Calculated properties

| compound | space group | case | functional | remark | result |
|---|---|---|---|---|---|
| Nb4Co4InGa | Pmc21 | 2 + 2 superlattice | MACE-MPA-0 (machine-learned potential) | - | volume 15.0 Å³/atom |
| Ca2VO3 | P-3m1 | - | mTASK | not the ground state | largest spin moment on one atom 2.773 μB |
| Ti3Pb | Pm-3n | - | rMS-RPBEl | doubtful: the cells may be in different spin or electronic states, so their differences needn't come from the stated change | density of states within about 0.4 eV of the Fermi level 1.222 states/eV per atom |
| Co2PtCu3 | Amm2 | - | DFT (PBEsol) | - | density 11.77 g/cm³; mean distance to the nearest neighbour 2.461 Å; lattice constant a 4.173 Å; lattice constant b 2.595 Å; lattice constant c 13.12 Å; mean distance from Cu to its 12 nearest neighbours 2.559 Å |